| Compound | Case | Theory | Remark | Electronic energy difference E(doublet) − E(quartet) [eV] |
|---|---|---|---|---|
| gaseous CoCp(NMe3)⁺ | quartet, cation of: (cyclopentadienyl)(trimethylamine)cobalt | PBE0-D3(BJ)//ωB97X-D3(BJ) | the doublet is spin-contaminated, so the true gap may differ much | 0.53 |
| gaseous Fe(CO)3(py)⁺ | quartet, cation of: tricarbonyl(pyridine)iron | B2GP-PLYP-D3(BJ)//ωB97X-D3(BJ) | a ground state's spin is unsure | -0.19 |